Computed values

formula, system, functional, remark, orders of magnitude by which uptake on Ru(0001) is faster than on Si3N4 at 150 °C, orders of magnitude by which uptake on Ru(0001) is faster than on Si3N4 at 250 °C
uncovered Ru(0001) vs. NH2/NH-terminated amorphous Si3N4 (4.3 and 4.3 per nm² respectively), "initial uptake of bis(ethylcyclopentadienyl)ruthenium after the inhibitor C6H6 (100 Pa; a layer with a one-molecule gap in each cell wherever it stays), precursor supplied at 10 Pa", transition-state theory on r²SCAN+rVV10 (no better than guessing on published processes), "this method missed its lab check on sticking probabilities; first steps on ideal surfaces, not a film's selectivity; one patch of a glass that a learned potential made; the slab has a lower form; this approach missed its lab check on selectivity; uptake on Ru(0001) is rough; uptake on Si3N4 is rough", 20.3, 16.4